First-principles data

At the RPBE level, an isolated Na adatom on Rh(111) (remark: the same calculation in r2SCAN+rVV10 missed its lab check on barriers) shows a hopping diffusion barrier in the easiest direction of 0.014 eV. According to r²SCAN, a freestanding [100]-oriented nanowire, 1.49 nm in diameter, of HfAl3 (#139) (D022 structure, 40 atoms per repeat, as Al30Hf10) (remark: this method missed its lab check on elements' work functions; partly reconstructed from the ideal cut; magnetic here, unlike the bulk, perhaps spuriously) has a work function of 3.90 eV. At the r²SCAN+rVV10 level, a Ga atom occupying a Ge lattice site (GaGe) in ordered GeSe0.25S0.75 (#2) (an ordered alloy, on the 2i site with 3 S neighbours at a mean 2.44 Å) shows a distance from the Ga atom to its nearest neighbour, S (charge +1) of 2.31 Å and a displacement of the Ga atom from the lattice site (charge +1) of 0.27 Å. At the r²SCAN level, an In atom (bonded to 5 O; 3.57 Å from the defect) at an O vacancy with one H 3.5 Å away (charge -1; as H on metal; the missing O was bonded to 2 In and 1 Ga; the metals nearest to the vacant site are In at 1.7 Å, In at 1.8 Å, In at 2.1 Å, In at 3.0 Å and In at 3.6 Å) in amorphous In-Ga-Zn oxide (In:Ga:Zn = 4:1:1) (remark: not checked against measurements; a learned potential made the glass; it may ionize in a larger cell; metals trap two of the electrons, and in HSE06 such forms are almost never as stable as charge +1; without the cell's charged background, about 0.2 eV higher per unit of positive charge; with the core hole its sign may differ) shows an initial-state In 1s binding-energy shift (relative to its element's mean in the defect-free film) of 0.41 eV and an initial-state In 1s binding-energy shift (relative to the same atom without the defect) of -0.25 eV. At the HSE06 on r²SCAN+rVV10 geometries level, a bilayer of H-WSeTe (Se-W-Te from the bottom) in AbA CaC stacking (sites lettered from the bottom, anions in capitals) (remark: not checked against measurements) shows a theoretical band gap of 1.06 eV. At the rev-vdW-DF2 level, a single Zn adatom on uncoated InAs(110) (remark: the same calculation in r2SCAN+rVV10 missed its lab check on barriers) shows a hopping diffusion barrier in the easiest direction of 0.365 eV and a hopping diffusion barrier in the second easiest direction of 0.521 eV. According to ωB97M-V/SMD//B3LYP-D4 with no outer waters, the aqueous conversion of [Ge(C4H4O6)(H2O)] (distorted trigonal pyramidal, singlet, ligand bound by 1 alcohol O and 1 carboxyl O, protonated at alcohol O and carboxyl O) to [Ge(C4H5O6)(OH)(H2O)] (seesaw, singlet, ligand bound by 1 alcohol OH and 1 carboxyl O, protonated at alcohol O, carboxyl O and coordinated alcohol O) (balanced by liquid water; ligand, in any protonation state: L-tartrate) (remark: not checked against measurements) has a standard Gibbs energy change at 25 °C of 26.7 kJ/mol. According to r²SCAN, Ga interstitial in a-LaAlO3 (charge +3, mean over cells' lowest sites) (remark: a learned potential made the glass) has a Bader charge of Ga of 1.90 e and a net spin moment of 0.0 μB. According to HSE06 on r²SCAN geometries, an O atom (bonded to 1 In and 2 Ga at 1.78 to 2.05 Å) in amorphous In-Ga oxide (In:Ga = 1:2) (defect-free, quenched sample 7) (remark: such values missed their lab check; a learned potential made the glass) has a quadrupole coupling C_Q of ¹⁷O of 5.02 MHz. According to DD-r²SCAN, a Pd atom occupying a Zr lattice site (PdZr) in monoclinic zirconia (#14) (net spin 0 μB at charge 0 and 1 μB at charge -1) (remark: such values missed their lab check) has a relaxation energy (charge 0, from the geometry of charge -1) of 1.21 eV, a Huang Rhys factor (charge 0, from the geometry of charge -1) of 22, an effective phonon energy (charge 0, along the 0/-1 configuration coordinate) of 49 meV, a relaxation energy (charge -1, from the geometry of charge 0) of 1.28 eV, a Huang Rhys factor (charge -1, from the geometry of charge 0) of 26 and an effective phonon energy (charge -1, along the 0/-1 configuration coordinate) of 45 meV. At the DD-PBE0 on r²SCAN geometries level, Ir interstitial in a-MgAl2O4 (charge 0, mean over cells) (remark: not checked against measurements; a learned potential made the glass; a lower path may be missing) shows a barrier to migrate 10 Å from its lowest site of 2.55 eV. According to RPBE on r²SCAN geometries, Cd on Hf's site in HfN (Fm-3m) (rich limits set by the pure elements or spontaneous vacancies, ignoring other compounds) (remark: not checked against measurements) has a solution energy (Hf-rich, Cd from bulk Cd) of 3.92 eV and a solution energy (N-rich, Cd from bulk Cd) of 3.15 eV. At the r²SCAN+rVV10//rev-vdW-DF2 level, the reaction N2H4* → 2 NH2* on Ru(10-15) precovered with 1.2 chd per nm² (1.69 nm² cell, chd: 1,3-cyclohexadiene) (remark: the same calculation in rev-vdW-DF2 missed its lab check on clean surfaces' barriers; the clean surface's cell may differ in width) shows an energy of the transition state less that on the clean surface, both relative to the gas of 0.39 eV. According to TASK on r²SCAN geometries, the F-43m phase of ZnSe with I-for-Se substitution at 6.25% of the Se positions (doping level 1.4×10²¹ cm⁻³) (periodic array of neutral dopants, at the undoped r2SCAN lattice, no spin-orbit coupling) (remark: the same calculation in HSE06 missed its lab check) has a rise of the absorption edge (undoped host with as many electrons in rigid bands) of 1.339 eV, an optical effective mass (undoped host with as many electrons in rigid bands) of 0.431 m_e and a unscreened plasma energy (undoped host with as many electrons in rigid bands) of 2.10 eV. At the rev-vdW-DF2 level, a bilayer of GaSe-type GaInS2 (S-Ga-In-S from the bottom) on SnS2 in AbC AccA stacking (sites lettered from the bottom, anions in capitals, strained to a common lattice) (remark: not checked against measurements) shows a theoretical band gap of 0.91 eV. At the r²SCAN on HSE06 geometries level, Mg on Si's site next to Si on C's site in 4H-SiC (P63mc) (4H polytype, charge +1, spin 1/2, on the hexagonal site of Si and the quasi-cubic site of C, about Cs symmetry, nucleus: Mg with 6 C at 1.97 to 2.59 Å and 5 Si at 2.32 to 2.54 Å, part of the defect, 2.46 Å from the atom with the most spin) (remark: this charge is never the stable one) shows a quadrupole coupling eQVzz/h of ²⁵Mg of -10.3 MHz and a net spin on the atom (in its Voronoi cell) of 0.004 electrons. At the ωB97M-V//r²SCAN+rVV10 level, the ligand transfer F* + SiCl4 → Cl* + SiFCl3, which hands Cl to a top Ga atom (originally bonded to 5 F) on GaF3(01-12) at its fivefold site (2.01 nm² cell) (remark: r2SCAN+rVV10 missed its lab check on barriers; a more strongly bound state lies off this path) shows an overall barrier (largest rise from any state to a later one, desorption included) of 0.52 eV. According to r²SCAN, an O atom (bonded to 2 Ga and 1 Zn; to 2 Ga and 2 Zn without the defect; 2.47 Å from the defect) at interstitial H (charge -1; as a hydroxyl; nearest metals Ga at 2.4 Å, Zn at 2.5 Å, Zn at 2.6 Å, Zn at 2.6 Å and Ga at 2.7 Å) in a-GaZnO (Ga:Zn = 2:1) (remark: not checked against measurements; a learned potential made the glass; metals trap two of the electrons; includes a lasting rearrangement of the glass; without the cell's charged background, about 0.2 eV higher per unit of positive charge; with the core hole its sign may differ) has an initial-state O 1s binding-energy shift (relative to its element's mean in the defect-free film) of -0.30 eV and an initial-state O 1s binding-energy shift (relative to the same atom without the defect) of -0.16 eV. According to DD-PBE0 on HSE06 geometries, an O–Mg defect pair (OP–MgGa) in zinc-blende gallium phosphide (charge -1, spin 1/2, about Cs symmetry, nucleus: Mg with 1 O at 2.00 Å and 3 P at 2.53 to 2.54 Å, part of the defect, 3.41 Å from the atom with the most spin) (remark: the isotropic part lacks core polarization) has an isotropic ²⁵Mg hyperfine coupling a of -2.56 MHz and an axial ²⁵Mg hyperfine coupling b (A∥ = a + 2b) of -0.42 MHz. According to r²SCAN ΔSCF on HSE06 geometries, an added Cl atom (bonded to 1 Si at 2.08 Å; 0.5 Å into the amorphous SiO2 from the Si0.75Ge0.25/SiO2 interface at the channel's lower face) at a Si dangling bond (backed by two Ge and one Si) with added Cl (charge 0; 0.1 Å into the Si0.75Ge0.25 from the Si0.75Ge0.25/SiO2 interface at the channel's lower face) in a stack of HfO2/SiO2 gate stack on Si0.75Ge0.25(001) biaxially strained to Si (remark: atoms' shifts narrowly missed their lab check; one small model of the interface; the alloy is an ordered stand-in) has a core-level Cl 2p3/2 binding energy (from the valence band maximum of Si0.75Ge0.25, calibrated to one measured line) of 198.86 eV. At the HISS level, Ga on Si's site next to In on Si's site in diamond cubic Si (Fd-3m) (net spin 1 μB at charge -1 and 0 μB at charge -2) (remark: the pair isn't bound at some charges) shows a mass-weighted displacement ΔQ between the charge states (-1/-2) of 1.70 amu^½ Å and a largest displacement of an atom between the charge states (-1/-2) of 0.10 Å. According to LAK on r²SCAN geometries, an O atom (bonded to 2 Ga and 2 Zn; 3.03 Å from the defect) at an O vacancy holding two H (charge 0; as two H on metals; the missing O was bonded to 2 In and 2 Ga; nearest metals Ga at 2.2 Å, In at 2.3 Å, In at 2.4 Å, Ga at 2.5 Å and In at 3.4 Å) in a-InGaZnO (In:Ga:Zn = 2:3:1) (remark: such values missed their lab check; a learned potential made the glass) has a quadrupole coupling C_Q of ¹⁷O of 3.43 MHz. According to r²SCAN+rVV10, a surface Pt atom (bonded to 9 Pt, and to O of the adsorbate; level with the adsorbate-free surface's top heavy atom) beside intact adsorbed hexafluoroacetylacetone (enol) on clean Pt(111) (coverage 0.94 per nm²) has a shortest bond length Pt-Pt of 2.71 Å, a longest bond length Pt-Pt of 3.03 Å and a bond length Pt-O (to the adsorbate) of 2.09 Å. At the r²SCAN on HSE06 geometries level, a Co atom occupying a Hf lattice site (CoHf) in ordered Hf0.5Zr0.5O2 (#7) (polar orthorhombic phase, Hf and Zr in alternate (001) planes, charge +1, spin 1, about C1 symmetry, nucleus: Zr with 7 O at 2.08 to 2.29 Å, 3.63 Å from the atom with the most spin) (remark: not checked against measurements; a lower, rearranged state exists; the ground state is unsure) shows a quadrupole coupling eQVzz/h of ⁹¹Zr of 30.2 MHz.